First-principles data

At the LC-ωPBE-D3(BJ)/SMD//B3LYP-D4 level, aqueous-phase Zn–O bond scission by H₃PO₄ in the Zn(OH)(H₂O)₂–OIn(OH)₂(H₂O) cluster model of In-, Ga-, Zn- or Sn-based oxides (IGZO, ITO, etc.) (3 further explicit waters, etchant at 1 mol/L, a path on which the metal first binds the new group) (remark: this method missed its lab check; the metal has fewer neighbors than in many solids, so may react far more easily than its film; the metal may hold too few waters; ωB97M-V's barriers on metals are below measured ones; forms with a further bridge, which can be much lower, were left out) shows a Gibbs free energy barrier at 25 °C (largest rise from the reactants or any preceding minimum) of 27.7 kJ mol⁻¹ and a base-10 logarithm of the per-bond Eyring rate in s⁻¹ at 25 °C and an etchant concentration of 1 mol L⁻¹ of 7.9.
According to RPBE//rev-vdW-DF2, the reaction Ni(Cp)* → Ni* + (Cp)* on Ni/Si-terminated NiSi(111) has an E_TS − E_IS, with the adsorbed reactant as initial state of 1.24 eV.
According to HSE06-D3(BJ)//r2SCAN+rVV10, the reaction O-H* + MoOF4 → O-MoOF3* + HF at a full inhibitor layer of aniline (bound by aniline + OH* → C6H6N* + H2O; 4.5 per nm²), less one molecule per cell, on amorphous Al₂O₃ with 7.2 OH/nm² (1.11 nm² cell) (remark: not checked against measurements; a higher saddle may lie on the way; one patch of a glass that a learned potential made; the slab has a lower form) has a transition-state energy referenced to the reactants at infinite separation of 0.57 eV and an inhibitor-induced shift in transition-state energy (inhibited minus uninhibited surface, each at its best site) of 1.90 eV.
At the LAK on r2SCAN geometries level, an In atom (bonded to 4 O at 2.03 to 2.13 Å) in a-InGaO (In:Ga = 2:1) (defect-free, quenched sample 2) (remark: such values missed their lab check, which had only other elements; a learned potential made the glass) shows a C_Q(¹¹⁵In) of -197 MHz.
According to ωB97M-V//r2SCAN+rVV10, Pt(MeCp)Me3 adsorbed on 4H-SiC(0001), with one OH on each top Si atom (coverage 1.02 per nm², intact) (remark: not checked against measurements; an idealized termination) has an energy of adsorption, negative when adsorption is favorable of -0.70 eV.
At the HSE06//r2SCAN+rVV10 level, the removal of one surface atom as H2O(g) on rearranged clean β-Ga₂O₃(010) + 10.2 adsorbed HBr per nm² (1.37 nm² cell) (remark: not checked against measurements; a rebuilt layer, which a real surface needn't reach; an upper bound) shows a lowest removal energy found among the sites, with any ligands supplied by the surface of 1.15 eV.
At the ωB97M-V//PBE0-D3(BJ) level, the gas-phase reaction AlH2(NiPr2) → AlH + HNiPr2 (remark: not checked against measurements; the program warned about an electronic state) shows an enthalpy of activation at 298 K (one step) of 278.0 kJ mol⁻¹, a Δ‡G (one step, 298 K, 1 bar) of 278 kJ mol⁻¹, a Δ‡G (one step, 500 K, 1 bar) of 278 kJ mol⁻¹ and a Δ‡G (one step, 700 K, 1 bar) of 279 kJ mol⁻¹.
According to RPBE, a 4-atom Pt cluster on bare WC(0001), ending in W (unreacted with the surface) (remark: the same calculation in r2SCAN+rVV10 missed its lab check; a larger cell may hold a lower, longer shape) has an energy of the heaped or upright form less the flat-lying form of 1.48 eV.
According to HSE06 (relaxed in HSE06), interstitial O₂ in amorphous In-Ga-O (In:Ga = 1:2) (remark: a learned potential made the glass; not checked against measurements, and a related check on crystals missed) has a σ[ε(0/-2)] across void-adjacent sites of 0.21 eV, a σ[ε(0/-1)] across void-adjacent sites of 0.34 eV and a σ[ε(-1/-2)] across void-adjacent sites of 0.18 eV.
At the HISS level, interstitial O in amorphous In-Ga-Zn oxide (In:Ga:Zn = 3:1:2) (at a site where it rests at charge 0 as a peroxide ion, with O bonded to Ga at 1.86 Å, In at 2.27 Å, and O bonded to Zn at 2.02 Å, In at 2.32 Å, Fermi level at the conduction band minimum, against ½O2) (remark: a learned potential made the glass; not checked against measurements, and a related check on crystals missed; a single hole may be bound too weakly; one site in one model) shows a formation energy of the defect in the -1 charge state of 0.27 eV.
At the rev-vdW-DF2 level, a supported Rh5 cluster on CH₃-modified SiO₂(101) (α-cristobalite phase, Si-CH₃ density 4.9 nm⁻²) (lowest form found, unreacted with the surface) (remark: the same calculation in r2SCAN+rVV10 missed its lab check; an atom lies within the surface; rests on an intact structure that is metastable against reacting with the surface) shows an energy gain per atom on clustering of isolated adatoms (positive if clustering is favorable) of 1.61 eV and a dissociation energy for loss of one atom as an isolated adatom of 2.15 eV.
At the RPBE//rev-vdW-DF2 level, NCHCHN on Al/Ni-terminated NiAl(110) (remark: the same calculation in rev-vdW-DF2 missed its lab check) shows a formation energy referenced to gas-phase NH₃, CH₄ and H₂ of 4.20 eV.
At the rev-vdW-DF2 level, surface decomposition of CNH₂* to CNH* + H* on the Si termination of CoSi₂(111) (remark: not checked against measurements) shows a surface reaction energy ΔE, each adsorbate in its own cell of 0.16 eV.
At the self-consistent HSE06 on r2SCAN+rVV10 geometries level, an MFM capacitor at V = 0 (film: Pca21 ZrO₂ (001), both electrodes: WN (0001) with W termination) (8 cation planes thick, NiAs-type WN strained to fit the film, abrupt single-domain model, polarization counted from cubic fluorite) (remark: the same calculation in HSE06 missed its lab check; the electrode is strained by up to 6.8%; a hybrid is unreliable in the metal) shows an n-type Schottky barrier with polarisation pointing away from the interface of 2.29 eV, an electron injection barrier at the electrode to which the polarization points of 2.30 eV, a p-type Schottky barrier with polarisation pointing away from the interface of 3.28 eV and a Schottky barrier for holes Φ_Bp (P toward the contact) of 3.28 eV.
According to PBEsol on HSE06 geometries, the point defect Zn_Ga in wurtzite GaN (charge 0, spin 1/2, about Cs symmetry, nucleus: Ga with 4 N at 1.93 to 1.96 Å, 4.62 Å from the atom with the most spin, mean of 2 alike) has a nuclear quadrupole coupling constant (NQCC) of gallium-69 of -7.95 MHz and a Voronoi spin population of the atom of 0.001 electrons.
According to r2SCAN + Boltzmann transport with electron-phonon scattering, antiperovskite Sc₃SnC (remark: this method missed its lab check on Hall coefficients for a constant mean free path) has an ordinary Hall coefficient for ω_cτ ≪ 1 at 295 K (R_H < 0 for electrons) of -4.04 ×10⁻¹⁰ m³/C and a phonon-limited μ_H(295 K) of 16 cm²/Vs.
According to r2SCAN+rVV10, wurtzite Al₀.₇₅Sc₀.₂₅N with 2.08% Mg and 2.08% Si on the cation sublattice (stress-free, one quasi-random Al34Sc12SiMgN48 cell) has an effective coordination of Si atoms of 4.0, a mean interatomic distance from Si to its bonded neighbors of 1.790 Å, an effective coordination of N atoms of 3.8 and a mean interatomic distance from N to its bonded neighbors of 1.927 Å.
According to harmonic transition-state theory on r2SCAN+rVV10//rev-vdW-DF2, the H-transfer step from adsorbed AlH₃Cl to the Ru(0001) surface, AlH₃Cl* → AlH₂Cl* + H* (remark: the same calculation in rev-vdW-DF2 missed its lab check on barriers) has a log10 of the forward rate coefficient in s⁻¹ at 200 °C of 13.0, a log10 of the forward rate coefficient in s⁻¹ at 300 °C of 13.1, a log10 of the forward rate coefficient in s⁻¹ at 400 °C of 13.1 and a log10 of the reverse rate constant in s⁻¹ at 300 °C, per site at unit coverages of 13.0.
According to HSE06 (partly with r2SCAN force constants) + T-matrix and Boltzmann transport, the point defect Znᵢ in zinc blende GaP (charge +2, no free-carrier scattering, 1e20 defects/cm³, 300 K, relaxation-time approximation) (remark: the same calculation in r2SCAN missed its lab check on dopants that give free carriers; the defect's scattering is probably a little low) has a frequency below which phonons carry 50% of the heat of 1.4 THz and a MFP below which phonons contribute 50% of the lattice thermal conductivity of 680 nm.
According to rev-vdW-DF2, SiFI(a) → SiI(a) + F(a) on the (110) face of CsCl-prototype RuSi terminated by both Ru and Si (remark: this method missed its lab check) has an E_TS − E_IS, with the adsorbed reactant as initial state of 0.73 eV.
According to ωB97M-V//ωB97X-D3(BJ), gaseous Br (name: bromine atom) (remark: not checked against measurements) has an AEA of 3.23 eV.
At the RPBE-D3//r2SCAN+rVV10 level, benzotriazole adsorbed on bare α-MoO3(010) (coverage 0.77 per nm², intact) (remark: the gap nearly closes, so it's sensitive to the cell and method) shows an energy of adsorption, negative when adsorption is favorable of -0.43 eV.
According to LAK on r2SCAN geometries, In₂O₃ (Ia-3) doped on In sites at an atomic ratio Si/(Si + In) = 6.25% (1.9×10²¹ cm⁻³) (periodic array of neutral dopants, site beside 6 O, at the undoped r2SCAN lattice, site symmetry -3, no spin-orbit coupling) (remark: not checked against measurements; another form is close in energy, and other methods may prefer it) has an E_F − E_C (undoped host with the same number of electrons in jellium) of 1.660 eV.
According to HSE06 on r2SCAN+rVV10 geometries, an α-In2Se3-type monolayer of In2Se3 (at +2% biaxial strain, relaxed from a polar start, fourfold metal below and sixfold above) (remark: not checked against measurements) has a vacuum-aligned VBM (top-side vacuum, at fractional distance 0.35 from Γ to M) of -7.060 eV and a CBM at Γ vs. vacuum (top surface) of -5.594 eV.